With ωB97M-V/C-PCM//B3LYP-D4, we obtain for the aqueous cleavage of the Si-O bond of Si(OSi(OH)3)(OH)2-OSi(OH)3 (a cluster model of SiO2) by water (helped by H3PO4) (3 extra explicit H2O, [etchant] = 1 M, associative alternative to the lowest pathway found) (remark: this method missed its lab check) a largest free energy barrier at 25 °C measured from the reactants or any preceding minimum of 85.7 kJ/mol.
With PBE0-D3(BJ)/SMD//B3LYP-D4, we obtain for the aqueous cleavage of the Si-O bond of Si(OSiH3)(OH)2-OSiH3 (a cluster model of SiO2) by water (no further explicit waters, etchant at 1 mol/L, an alternative to the lowest path found, associative path) (remark: this method missed its lab check) a largest free energy barrier at 25 °C measured from the reactants or any preceding minimum of 142.2 kJ/mol.
With PBE0-D3(BJ)/SMD//B3LYP-D4, we obtain for H3PO4-mediated Sn–O bond scission in aqueous Sn(OH)3-OSn(OH)2CH3 (a molecular model of a tin-oxo photoresist) (3 additional explicit water molecules, 1 M etchant, pathway in which the metal first binds the incoming group) (remark: this method missed its lab check; rough, as its top isn't a saddle; the metal has fewer neighbors than in many solids, so may react far more easily than its film; the metal may hold too few waters; ωB97M-V's barriers on metals are below measured ones; forms with a further bridge, which can be much lower, were left out) a largest free energy barrier at 25 °C measured from the reactants or any preceding minimum of 36.9 kJ/mol and a base-10 logarithm of the per-bond Eyring rate in s⁻¹ at 25 °C and an etchant concentration of 1 mol L⁻¹ of 6.3.
With LC-ωPBE-D3(BJ)/SMD//B3LYP-D4, we obtain for the aqueous cleavage of the Si-Si bond of SiH(SiH3)2-SiH3 (a cluster model of silicon) by OH⁻ (3 further explicit waters, etchant at 1 mol/L, associative path) (remark: this method missed its lab check) a largest free energy barrier at 25 °C measured from the reactants or any preceding minimum of 75.2 kJ/mol and a base-10 logarithm of the per-bond Eyring rate in s⁻¹ at 25 °C and an etchant concentration of 1 mol L⁻¹ of -0.4.
Calculations on silicon cluster Si(SiH3)(OH)2-H: Si-H cleavage by aqueous OH⁻ with N(CH3)4⁺ (with 3 extra water molecules treated explicitly, 1 mol L⁻¹ preassembled etchant, via an associative pathway) with ωB97M-V/C-PCM//B3LYP-D4 (remark: this method missed its lab check) yield a largest free energy barrier at 25 °C measured from the reactants or any preceding minimum of 43.9 kJ/mol and a log10 of the reaction rate per bond in 1/s from the Eyring equation at 25 °C with the preassociated etchant complex at 1 M of 5.1.
Calculations on the wet-etch step in which HF in water breaks the Ge-O bond of Ge(OH)3-OSiH3 (cluster model of the oxide formed on SiGe) (2 additional explicit water molecules, 1 M etchant, associative mechanism) with ωB97M-V/C-PCM//B3LYP-D4 (remark: this method missed its lab check) yield a largest free energy barrier at 25 °C measured from the reactants or any preceding minimum of 37.3 kJ/mol and a base-10 logarithm of the per-bond Eyring rate in s⁻¹ at 25 °C and an etchant concentration of 1 mol L⁻¹ of 6.3.
With ωB97M-V/SMD//B3LYP-D4, we obtain for the reaction in which HO2⁻ in water oxidizes the silicon–silicon bond of the Si model cluster Si(SiH3)(OH)2-SiH3 (1 further explicit water, etchant at 1 mol/L, an alternative to the lowest path found, multistep oxidation) (remark: this method missed its lab check; with so few waters the barrier may be far off) a largest free energy barrier at 25 °C measured from the reactants or any preceding minimum of 30.7 kJ/mol.
Calculations on aqueous Si–N hydrolysis of the SiF3-NHSiH3 cluster model of SiN_x with water as the attacking species (no explicit water beyond the model, etchant concentration 1 mol·L⁻¹, secondary associative path (not the lowest found)) with ωB97M-V/SMD//B3LYP-D4 (remark: this method missed its lab check; ωB97M-V's Si-N barriers are far below those from measured etch rates) yield a largest free energy barrier at 25 °C measured from the reactants or any preceding minimum of 105.4 kJ/mol.
Calculations on the reaction in which H2O2 in water oxidizes the cadmium–selenium bond of the CdSe model cluster Cd(OH)(H2O)2-SeH (3 addl. explicit H2O, 1 M etchant, alt. path (not lowest found), stepwise oxidation) with r2SCAN-D4/SMD//B3LYP-D4 (remark: this method missed its lab check; the vibrations don't confirm a saddle; the metal has fewer neighbors than in many solids, so may react far more easily than its film; the metal may hold too few waters; ωB97M-V's barriers on metals are below measured ones) yield a largest free energy barrier at 25 °C measured from the reactants or any preceding minimum of 58.7 kJ/mol.
Calculations on the cleavage of the Ti–O bond by HF in water for the Ti(OH)3-OTi(OH)3 cluster model of TiO2 (no further explicit waters, etchant at 1 mol/L, an alternative to the lowest path found, a path on which the metal first binds the new group) with ωB97M-V/SMD//B3LYP-D4 (remark: this method missed its lab check; the metal has fewer neighbors than in many solids, so may react far more easily than its film; the metal may hold too few waters; ωB97M-V's barriers on metals are below measured ones; forms with a further bridge, which can be much lower, were left out) yield a largest free energy barrier at 25 °C measured from the reactants or any preceding minimum of 71.0 kJ/mol.
With ωB97M-V/C-PCM//B3LYP-D4, we obtain for the aqueous cleavage of the Si-As bond of SiF3-AsH2 (a cluster model of arsenic-doped silicon) by HF (3 further explicit waters, etchant at 1 mol/L, an alternative to the lowest path found, associative path) (remark: this method missed its lab check; a structure keeps a stray imaginary mode) a largest free energy barrier at 25 °C measured from the reactants or any preceding minimum of 58.2 kJ/mol.
With PBE0-D3(BJ)/SMD//B3LYP-D4, we obtain for the reaction of the H2PO4⁻ anion with Si(OSiH3)2(OH)–OH (model compound for SiO2) that cleaves the Si–O linkage in water (3 additional explicit water molecules, 1 M etchant, associative mechanism) (remark: this method missed its lab check) a largest free energy barrier at 25 °C measured from the reactants or any preceding minimum of 46.1 kJ/mol and a base-10 logarithm of the per-bond Eyring rate in s⁻¹ at 25 °C and an etchant concentration of 1 mol L⁻¹ of 4.7.